With r2SCAN ΔSCF on r2SCAN+rVV10 geometries, we obtain for a surface Mo atom (bonded to 2 O and 10 Mo, and to N of the adsorbate; 1.0 Å below the adsorbate-free surface's top heavy atom) beside intact adsorbed Hf(NEtMe)4 on Mo(110), with half a layer of O in threefold hollows (2×1) (coverage 0.55 per nm²) (remark: its lab check passed, but had no case like this; at best metastable, as a reacted form is lower) a Mo 3d5/2 binding energy (referenced to the Fermi level, calibrated to one measured line) of 228.33 eV, a Mo 3d5/2 CLS relative to the substrate component of 0.43 eV, an initial-state component of the Mo 3d5/2 binding energy shift with respect to the substrate line of 0.49 eV and a core-hole screening contribution to the Mo 3d5/2 BE shift relative to the substrate signal of -0.06 eV.